amorphous InGaZnO4 (cooled at 3 K/ps), O atom (bonded to 2 In, 1 Ga and 1 Zn at 1.89 to 2.25 Å), defect-free, quenched sample 8 by HSE06 on r2SCAN geometries (remark: such values missed their lab check; a learned potential made the glass) -> nuclear quadrupole coupling constant C_Q of ¹⁷O 1.76 MHz